Tl2HgSe2 (P21/c), neutral Se on the Hg site (Se_Hg), 30-atom simulation cell, with respect to the elemental phases by r²SCAN+D4+SOC (remark: doubtful: it includes the strain energy of another functional's geometry) => formation enthalpy 1.5 eV
Sc2TeSe (P63/mmc) by PET-OMat-S (machine-learned potential) => ΔH_f -1.4 eV atom⁻¹
Y3C2 (R-3m) by GGA-PBEsol => density of states within about 0.2 eV of the Fermi energy 0.369 states/eV per atom, C11 163.4 GPa, C12 45.35 GPa, C13 12.01 GPa, C33 82.98 GPa, C44 -0.09 GPa
ScAu2Zn (Fm-3m) by r²SCAN => density of states within about 0.4 eV of the Fermi energy 0.449 states/eV per atom
MgNbPt2 (P4/mmm) by MS-PBEl (remark: doubtful: it includes the strain energy of another functional's geometry) => ΔH_f -0.8 eV atom⁻¹
LaZrTe3 (C2/m), (100) surface, 12.6 Å film by HSE (remark: doubtful: it includes the strain energy of another functional's geometry) => surface formation energy 0.3 J m-2
ordered PbSnS1.5Se0.5 (R-3m), (10-10)-oriented surface, 4.8-Å-thick slab by HSE => EA 4.0 eV
In3Ga3N2As4 (Cm), P substituting for N, 1 in 6 by BEEF-vdW (remark: doubtful: it includes the strain energy of another functional's geometry) => energy of substitution -0.9 eV